Calculated properties

When an interstitial O2 molecule in amorphous Ga-Zn oxide (Ga:Zn = 1:5) is calculated with HSE06 (relaxed in HSE06) (remark: a learned potential made the glass; not checked against measurements; it may sooner change its charge at most sites; a lower hop is often missed; one hop doesn't show how mobile it is), the site-to-site standard deviation of the lowest activation energy for a single O2 hop (sites beside voids, charge 0) is 0.45 eV.